| Compound | Case | Functional | Remark | Electric quadrupole coupling constant C_Q of the ²H nucleus [MHz] | η (EFG) |
|---|---|---|---|---|---|
| amorphous InGaZnO4 | H atom (of a hydroxyl; nearest O at 0.979 and 1.89 Å; its O has Zn at 2.02 Å (which has 5 O), Zn at 2.08 Å (4 O), In at 2.39 Å (6 O)) at interstitial H (charge +1; as a hydroxyl; nearest metals Zn at 2.4 Å, Zn at 2.5 Å, Zn at 2.5 Å, In at 2.7 Å and Ga at 2.9 Å) | HSE06 on r2SCAN geometries | such values missed their lab check, which had only other elements; a learned potential made the glass | 0.252 | 0.04 |